- amorphous ternary oxide containing indium and zinc in a mole ratio of 1 to 5, O atom (neighbours Zn at 1.89 Å (which has 4 O), Zn at 1.95 Å (4 O), Zn at 1.97 Å (4 O), Zn at 2.07 Å (4 O); 3.86 Å from the defect) at an O vacancy (charge 0; the missing O was bonded to 2 In and 2 Zn; nearest metals In at 1.5 Å, Zn at 2.0 Å, In at 2.5 Å, Zn at 2.5 Å and Zn at 3.3 Å): r²SCAN with half a core hole (remark: such values missed their lab check; a learned potential made the glass; includes a lasting rearrangement of the glass) E_onset(with defect) − E_onset(without defect) for the same atom's O K-edge absorption 0.35 eV, O K-edge XAS spectral centroid relative to that of the same atom in the absence of the defect -0.05 eV
- RhAl in Pm-3m, dissolved Fe, rich limits set by the pure elements or spontaneous vacancies, ignoring other compounds: PBEsol on r²SCAN geometries (remark: the same calculation in r2SCAN missed its lab check; this route is in doubt) Q (V_Rh mechanism, equilibrium, Rh-rich, from the most stable site) 7.28 eV, equilibrium activation energy for diffusion by the Rh vacancy mechanism, relative to its most stable site (Al-rich limit) 3.99 eV
- Si(OEt)4 adsorbed on GaN(0001), with NH2 on three in four of the top Ga atoms and NH3 on the rest, coverage 0.95 per nm², intact: r²SCAN+rVV10 (remark: the slab has an unscreened polarization field) E_def,surf 0.02 eV, E_def(adsorbate) 0.10 eV, E_int between the deformed adsorbate and surface -0.96 eV, E_ads,nl (nonlocal dispersion part of the adsorption energy) -0.61 eV
- Pt on Si's site with added H near the interface of Si4O5N2 on Si(001), 3.4 Å into the Si from interface 1: r2SCAN meta-GGA (remark: one site in one model; shallow levels aren't counted) preferred charge state for a Fermi level at the Si valence-band edge 1 e, stable defect charge at the n-type limit of the Si gap (EF = E_CBM) -1 e
- Cl_Se in freestanding 1L WSe2 (2H phase, biaxial strain ε = −2%): HSE06 hybrid DFT (remark: such sites, shapes and spins missed their lab check) N_↑ − N_↓ (q = +1) 0.0 μ_B, nearest-neighbour Cl–W distance in charge state +1 2.44 Å, Bader charge on Cl (q = +1) -0.57 e, N_↑ − N_↓ (q = 0) 1 μ_B, nearest-neighbour Cl–W distance in charge state 0 2.47 Å, Bader charge on Cl (q = 0) -0.59 e
- wet-etch step in which HBr in water breaks the Al-P bond of the AlP cluster model Al(OH)2(H2O)-PH2, 3 further explicit waters, etchant at 1 mol/L, its parts already together, a path on which the metal first binds the new group: r²SCAN-D4/SMD//B3LYP-D4 (remark: this method missed its lab check; the metal has fewer neighbors than in many solids, so may react far more easily than its film; the metal may hold too few waters; ωB97M-V's barriers on metals are below measured ones) activation free energy at 25 °C (largest rise from the reactants or any earlier minimum) 40.4 kJ/mol, log10(k_Eyring/s⁻¹) per bond at 25 °C with 1 mol/L pre-associated etchant 5.7
- interstitial H in amorphous In-Al-Zn-O with an In:Al:Zn atomic ratio of 3:1:2, 154-atom sample no. 6, Fermi level at the conduction band minimum, against ½H2: r2SCAN meta-GGA (remark: a learned potential made the glass; the activation energy is too high, to judge by measurements on In-Ga-Zn oxides) E_f + Em (lowest formation energy, long-range migration barrier), q = +1 0.03 eV
- ZB InP, substitutional lithium on the indium site (Li_{In}), charge -2, Td symmetry: HSE06 at r²SCAN's lattice average Li–P bond length (4 bonds of the defect Li, 64-site supercell, single k-point) 2.454 Å
- zinc-blende GaSb, vacancy-beryllium pair (V_{Sb}–Be_{Ga}), charge 0, Cs symmetry, local vibrational mode: the 2nd highest of 3, mainly a stretch of Sb-Be: PBEsol at r²SCAN's lattice harmonic frequency calculated in the 64-atom host supercell with one k-point 512 1/cm
- gaseous MnCp(CO)2(NCMe), name: (acetonitrile)dicarbonyl(cyclopentadienyl)manganese: ωB97M-V//ωB97X-D3(BJ) change in cation energy upon geometry optimization from the neutral structure -0.32 eV
- zinc-blende CdTe in F-43m, phosphorus-arsenic pair (P_{Te}–As_{Te}), charge +2, C1 symmetry, local vibrational mode: the highest of 5 found about its light atoms, mainly a stretch of As-P: HSE06 at r²SCAN's lattice (remark: the defect has a further local mode, which wasn't calculated) harmonic frequency calculated in the 64-atom host supercell with one k-point 340 1/cm
- zinc-blende AlAs in F-43m, C on As's site next to O on As's site, charge 0, Cs symmetry, local vibrational mode: the 3rd highest of 12 found about its light atoms, mainly a stretch of Al-C: PBEsol at r²SCAN's lattice (remark: further local modes may be missing) harmonic frequency calculated in the 64-atom host supercell with one k-point 580 1/cm